1. Cs4KBr5 (R-3m): the RPA on the volume (on PBEsol's orbitals) RPA atomic volume 37.52 Å³ per atom
2. K3Bi2Br9 (No. 150): DFT-HSE06 calculated electronic band gap 3.44 eV